First-principles data

elemental silicon [Fd-3m], ordered alloy with B substituting for 1 of 16 Si atoms, neutral Si15B cell of symmetry F-43m, in tension along [111], other stresses relaxed by r2SCAN → transverse strain ε⊥ orthogonal to [1-10] and the load under an applied tensile strain of 1% -0.2 %, transverse strain ε⊥ orthogonal to [1-10] and the load under an applied tensile strain of 2.5% -0.5 %, transverse strain ε⊥ orthogonal to [1-10] and the load under an applied tensile strain of 5% -1.0 %, transverse strain ε⊥ orthogonal to [1-10] and the load under an applied tensile strain of 7.5% -1.4 %, transverse strain ε⊥ orthogonal to [1-10] and the load under an applied tensile strain of 10% -1.7 %, transverse strain ε⊥ orthogonal to [1-10] and the load under an applied tensile strain of 12.5% -1.8 %
cubic elemental tantalum [Im-3m], in tension along [210], other stresses relaxed by r2SCAN → lateral strain ε_lat parallel to [001] at 1% axial extension -0.4 %, lateral strain ε_lat parallel to [001] at 2.5% axial extension -1.0 %, lateral strain ε_lat parallel to [001] at 5% axial extension -2.0 %, lateral strain ε_lat parallel to [001] at 7.5% axial extension -3.1 %, lateral strain ε_lat parallel to [001] at 10% axial extension -5.3 %, lateral strain ε_lat parallel to [001] at 12.5% axial extension -7.0 %
aluminium nitride [P63mc], ordered alloy with Ge substituting for 1 of 8 Al atoms, wurtzite structure, neutral Al7GeN8 cell of symmetry P3m1, in tension along [0001], other stresses relaxed by r2SCAN (remark: run without spin, though a magnetic state lies lower at the highest stress) → transverse strain ε⊥ orthogonal to [2-1-10] and the load under an applied tensile strain of 1% -0.3 %, transverse strain ε⊥ orthogonal to [2-1-10] and the load under an applied tensile strain of 2.5% -0.6 %, transverse strain ε⊥ orthogonal to [2-1-10] and the load under an applied tensile strain of 5% -1.1 %, transverse strain ε⊥ orthogonal to [2-1-10] and the load under an applied tensile strain of 7.5% -1.4 %, transverse strain ε⊥ orthogonal to [2-1-10] and the load under an applied tensile strain of 10% -1.6 %, transverse strain ε⊥ orthogonal to [2-1-10] and the load under an applied tensile strain of 12.5% -1.8 %
trigonal silicon(IV) oxide [P3121], α-quartz structure, in tension along [0001], other stresses relaxed by r2SCAN → lateral strain ε_lat parallel to [2-1-10] at 27.5% axial extension -6.7 %, lateral strain ε_lat parallel to [2-1-10] at 30% axial extension -7.5 %, lateral strain ε_lat parallel to [2-1-10] at 32.5% axial extension -8.2 %, lateral strain ε_lat parallel to [2-1-10] at 35% axial extension -8.9 %, lateral strain ε_lat parallel to [2-1-10] at 37.5% axial extension -9.5 %, lateral strain ε_lat parallel to [2-1-10] at 40% axial extension -10.1 %
gallium mononitride [P63mc], ordered alloy with Fe substituting for 1 of 8 Ga atoms, wurtzite structure, neutral Ga7FeN8 cell of symmetry P3m1, in tension along [0001], other stresses relaxed by r2SCAN → transverse strain ε⊥ orthogonal to [2-1-10] and the load under an applied tensile strain of 13.9% -1.6 %, transverse strain ε⊥ orthogonal to [2-1-10] and the load under an applied tensile strain of 15% -1.5 %, transverse strain ε⊥ orthogonal to [2-1-10] and the load under an applied tensile strain of 15.6% -1.5 %, transverse strain ε⊥ orthogonal to [2-1-10] and the load under an applied tensile strain of 16.2% -1.4 %, transverse strain ε⊥ orthogonal to [2-1-10] and the load under an applied tensile strain of 17.5% -1.2 %
gallium monoarsenide [F-43m], ordered alloy with P substituting for 1 of 8 As atoms, neutral Ga8As7P cell of symmetry F-43m, in tension along [111], other stresses relaxed by r2SCAN → lateral strain ε_lat parallel to [1-10] at 15% axial extension -1.3 %, lateral strain ε_lat parallel to [1-10] at 17.5% axial extension -1.3 %
CoSi2 [Fm-3m], fluorite-type structure, under a constant hydrostatic tension of 2 GPa, in tension along [100], other stresses relaxed, stress and strain counted from the hydrostatic state by r2SCAN (remark: run without spin, though a magnetic state lies lower at the highest stress; past the first instability in r2SCAN) → lateral strain ε_lat parallel to [010] at 45% axial extension -9.0 %, lateral strain ε_lat parallel to [010] at 47.5% axial extension -9.2 %, lateral strain ε_lat parallel to [010] at 50% axial extension -9.4 %, lateral strain ε_lat parallel to [010] at 52.5% axial extension -9.5 %, lateral strain ε_lat parallel to [010] at 55% axial extension -9.7 %, lateral strain ε_lat parallel to [010] at 57.5% axial extension -9.8 %
Al [Fm-3m], under a constant hydrostatic pressure of 4 GPa, in tension along [111], other stresses relaxed, stress and strain counted from the hydrostatic state by r2SCAN (remark: past the first instability in r2SCAN) → transverse strain ε⊥ orthogonal to [1-10] and the load under an applied tensile strain of 32.5% -3.8 %